{"formula": "m-lanthanum niobate", "xc": "DFT-r2SCAN", "La a-axis RMS displacement at 298 K [angstrom]": 0.077, "rms displacement of La along the b axis at 298 K [angstrom]": 0.076, "rms displacement of La along c at 298 K [angstrom]": 0.081, "Nb a-axis RMS displacement at 298 K [angstrom]": 0.078, "rms displacement of Nb along the b axis at 298 K [angstrom]": 0.088, "rms displacement of Nb along c at 298 K [angstrom]": 0.072}